Zr-In-Al compound Zr$_{6}$InAl (space group No. 123), $\mathrm{Pb_{In}}$, 1 in every 4 substituted
functional: BEEF-vdW
remark: doubtful: it includes the strain energy of another functional's geometry
substitution energy: 0.42 eV

MgHgZnSe$_{3}$ (magnesium mercury zinc selenide) (space group No. 156), $\mathrm{F_{i}}^{0}$, 24-atom supercell
functional: r2SCAN
largest shift of a host atom: 0.494 Å

MgFeCr3AlO8 (space group R3m), neutral H interstitial, 28-atom cell, from the pure elements
functional: vdW-DF-C09
remark: not the ground state; doubtful: it includes the strain energy of another functional's geometry
defect formation energy: 1.37 eV

TiSi (titanium silicide) (space group No. 65), $\mathrm{V_{Si}}^{0}$, Ti-rich environment, 32 atoms per supercell
functional: PET-MAD-S 1.6 (machine-learned potential)
defect formation energy: 0.55 eV

delafossite AgInO$_{2}$ (space group No. 166), $\mathrm{Hg_{In}}$, 1 in every 7 substituted
functional: r2SCAN+D4
substitution energy: 4.84 eV

InBi$_{3}$Te$_{4}$ (indium bismuth telluride) (space group No. 139), (100)-oriented surface, 6.4 Å thick film
functional: r2SCAN+D4
remark: doubtful
density of states within about 0.2 eV of the Fermi level: 0.709 states/eV per atom

Hf-Pd-Pt compound Hf$_{20}$Pd$_{11}$Pt (space group No. 139)
functional: PBEsol
density of states within about 0.4 eV of the Fermi level: 0.770 states/eV per atom

Pd3Zn2Al2 (space group R-3m)
functional: MACE-MPA-0 (machine-learned potential)
elastic constant C44: 24.18 GPa
Poisson's ratio (Hill average): 0.355
longitudinal speed of sound in a polycrystal: 4.492 km/s
transverse speed of sound in a polycrystal: 2.132 km/s
elastic Debye temperature: 285.0 K

PbZn$_{3}$S$_{4}$ (lead zinc sulfide) (space group No. 215), $\mathrm{Li_{Zn}}$, 1 in every 12 substituted
functional: PBEsol
substitution energy: -1.05 eV

Ta-W-Mo compound TaWMo (space group No. 107)
functional: PET-OMAD-S (machine-learned potential)
volume: 16.1 Å³ per atom

Ba-Sr-Au compound Ba$_{2}$SrAu$_{6}$ (space group No. 191), (10-10)-oriented surface, 14.3 Å thick film
functional: PBEsol
surface energy: 0.76 J/m²

SnGe$_{2}$Si$_{5}$ (space group No. 25), $\mathrm{V_{Ge}}^{0}$ (site 1 of 2), 32-atom supercell
functional: r2SCAN
computed gap between filled and empty levels: 0.000 eV